| compound | symmetry | method | heat of formation [eV atom⁻¹] |
|---|---|---|---|
| LaCrGe₃ | P6₃/mmc | PBE | -0.5 |